[HSE06] N2OSi2 (space group Cmc21), boron-hydrogen pair (B_Si–H_i), charge +1, spin 1/2, about C1 symmetry, nucleus: N with 1 B at 1.52 Å and 2 Si at 1.73 to 1.74 Å, 2.57 Å from the atom with the most spin: ¹⁴N isotropic hyperfine coupling constant = 3.52 MHz, ¹⁴N dipolar HFCC A_dip (A∥ = A_iso + 2A_dip) = 4.21 MHz, ¹⁴N quadrupole coupling constant e²qQ/h = -2.05 MHz, η = 0.30, Voronoi spin population of the atom = 0.077 electrons, l = 0 projected spin population in the atom's PAW sphere = 0.002 electrons
[r2SCAN on HSE06 geometries] beta-N4Si3 (space group P63/m), carbon substitutional on silicon, charge -3, spin 1/2, about C1 symmetry, nucleus: N with 1 C at 1.45 Å and 2 Si at 1.74 Å, 1.45 Å from the atom with the most spin (remark: this charge is never the stable one; in a test radical the isotropic part was over 25% off the all-electron value): ¹⁴N isotropic hyperfine coupling constant = 1.55 MHz, ¹⁴N dipolar HFCC A_dip (A∥ = A_iso + 2A_dip) = 3.61 MHz